At the GGA-PBE level, a neutral phosphorus-on-aluminum antisite in tetragonal GaAlP2 (space group P-4m2, no. 115) (relative to the pure elements, supercell of 32 atoms) shows a formation energy of 3.13 eV.

At the rSCAN level, the neutral tellurium self-interstitial in trigonal ZnMgSeTe (space group P3m1, no. 156) (relative to the pure elements, supercell of 36 atoms) (remark: doubtful: it includes the strain energy of another functional's geometry) shows a formation energy of 1.08 eV.

At the GGA-PBE level, a neutral Ag vacancy (next to 9 Ag and 3 Au) in AuAg3 (space group P-6m2) (36-atom cell, Ag-rich) (remark: doubtful: it includes the strain energy of another functional's geometry) shows a formation energy of 0.64 eV.

According to GGA-PBE, a neutral Zn vacancy in ZnSnO3 (space group R32) (40-atom cell, from the pure elements) (remark: doubtful: it includes the strain energy of another functional's geometry) has a formation energy of 6.19 eV.

According to DFT-LDA, a neutral boron-on-arsenic antisite (site 3 of 4) in orthorhombic GaB5As6 (space group Pmm2, no. 25) (relative to the pure elements, supercell of 24 atoms) (remark: doubtful) has a formation energy of 2.49 eV.

According to MACE-MPA-0 (machine-learned potential), the neutral yttrium vacancy (site 1 of 2) in rhombohedral Y2ScGaN4 (space group R3m, no. 160) (relative to the pure elements, supercell of 32 atoms) has a formation energy of 6.50 eV.

At the PET-OMat-S (machine-learned potential) level, the neutral titanium vacancy in hexagonal TiReSi (space group P-62m, no. 189) (relative to the pure elements, supercell of 27 atoms) shows a formation energy of 3.93 eV.

At the GGA-PBEsol level, the neutral tin vacancy in stannite-type Cu2FeSnSe4 (relative to the pure elements, supercell of 32 atoms) shows a formation energy of 1.80 eV.